[rev-vdW-DF2//r²SCAN+rVV10] tBuOH adsorbed on amorphous SiO2 with 4.1 OH per nm², non-dissociative adsorption, θ = 0.69 nm⁻² (remark: the same calculation in r2SCAN+rVV10 missed its lab check; one small patch, and a learned potential made the glass; the surface is metastable, as it has a lower form): adsorption energy E_ads (negative = exothermic) = -1.13 eV
[ωB97M-V//r²SCAN+rVV10] Si(100)-(2×1) with one OH and one H on each dimer (OH all on the same side of the row) and adsorbed TaCl5, non-dissociative adsorption, θ = 0.85 nm⁻² (remark: not checked against measurements): adsorption energy E_ads (negative = exothermic) = -1.63 eV
[r²SCAN+rVV10] OH adsorbed on the clean α-Al2O3(0001) surface, non-dissociative adsorption, θ = 0.73 nm⁻² (remark: not checked against measurements): adsorption energy E_ads (negative = exothermic) = -2.11 eV
[r²SCAN+rVV10] SiMe3F adsorbed on amorphous HfO2 with 6.7 OH per nm², non-dissociative adsorption, θ = 0.84 nm⁻² (remark: not checked against measurements; one small patch, and a learned potential made the glass): adsorption energy E_ads (negative = exothermic) = -0.89 eV